C2H8Br3CdN (P2_1/c) by r²SCAN+rVV10 => elastic constant C44 8.4 GPa, elastic constant C55 6.0 GPa, elastic constant C66 5.9 GPa, elastic constant C15 1.5 GPa, elastic constant C25 0.4 GPa, elastic constant C35 -4.6 GPa